## Li2CaRhF8 (Cmmm)
r²SCAN shifted to the HSE06 gap results
zero-frequency electronic refractive index: 1.59
optical permittivity ε_opt: 2.53
refractive index at 589 nm: 1.62
static electronic birefringence: 0.120
birefringence Δn at 589 nm: 0.143
direct absorption onset at α = 1 μm⁻¹: 3.12 eV

## Sc6PdZn3 (No. 11)
r²SCAN results
magnetic moment: 0.10 μB per atom

## CsH2PO3Se (No. 8)
HSE06 results
calculated E_g: 5.07 eV

## TiCoNi (No. 164)
r²SCAN results
absolute value of the nuclear quadrupole coupling constant of cobalt: 68.5 MHz
maximum cobalt nuclear quadrupole resonance (NQR) frequency: 14.7 MHz

## WCo3 (No. 139)
r²SCAN results
shear modulus G: 143 GPa
E: 366 GPa
transverse contraction ratio: 0.27
calculated density: 13.1 g/cc
bulk modulus (K): 270 GPa
universal anisotropy index (5G_V/G_R + K_V/K_R − 6): 0.79

## ordered AgI0.5Br0.25Cl0.25 (No. 121)
r²SCAN+rVV10 results
effective mass of electrons: 0.22 m_e

## Cd2AuGaTe4 (No. 121)
r²SCAN+rVV10 results
cadmium electric field gradient (V_zz): -1.53 ×10²¹ V/m²
Cd quadrupolar asymmetry parameter η_Q: 0.00
gallium electric field gradient (V_zz): 0.134 ×10²¹ V/m²
Ga quadrupolar asymmetry parameter η_Q: 0.00
absolute value of the nuclear quadrupole coupling constant of gallium: 0.554 MHz
maximum gallium nuclear quadrupole resonance (NQR) frequency: 0.277 MHz

## V5Cr6Mn (Cmmm)
r²SCAN results
product of resistivity and electron mean free path along the least favourable axis: 14.5 ×10⁻¹⁶ Ω m²
transport spin polarization: -3 %